r²SCAN+rVV10 run on MnFeGa2 (No. 123) finished: intermediate-to-maximum principal plasma frequency ratio = 0.92, α_sol (flat surface) = 48 %, daylight transmittance at a film thickness of 10 nm = 25 %, localized surface plasmon resonance quality factor −ε1/ε2 at 633 nm = 0.00, optical reflectance for 633 nm light = 47 %, 633 nm reflectivity contrast between light polarizations = 5 points
r²SCAN run on Ta5GeB2 (No. 140) finished: intermediate-to-maximum principal plasma frequency ratio = 1, α_sol (flat surface) = 46 %, daylight transmittance at a film thickness of 10 nm = 24 %, localized surface plasmon resonance quality factor −ε1/ε2 at 350 nm = 0.00, optical reflectance for 350 nm light = 43 %, 350 nm reflectivity contrast between light polarizations = 0 points
r²SCAN run on SrY8Co4 (No. 87) finished: intermediate-to-maximum principal plasma frequency ratio = 1, α_sol (flat surface) = 41 %, daylight transmittance at a film thickness of 10 nm = 24 %, localized surface plasmon resonance quality factor −ε1/ε2 at 633 nm = 0.20, optical reflectance for 633 nm light = 59 %, 633 nm reflectivity contrast between light polarizations = 1 points
r²SCAN run on L11 NiCu (No. 166) finished: intermediate-to-maximum principal plasma frequency ratio = 1, α_sol (flat surface) = 32 %, daylight transmittance at a film thickness of 200 nm = 0.00 %, localized surface plasmon resonance quality factor −ε1/ε2 at 555 nm = 0.59, optical reflectance for 555 nm light = 64 %, 555 nm reflectivity contrast between light polarizations = 4 points